First-principles data

Compound & Space group & Method & Remark & Result \\
\hline
monoclinic EuInAlO$_4$ & C2 & PBE+U & - & total magnetic moment per atom 1.00 μB per atom \\
orthorhombic HfVO$_4$ & Pmn2$_1$ & PBE+U & doubtful: it includes the strain energy of another functional's geometry & ΔE relative to P21/c -12.28 meV atom⁻¹ \\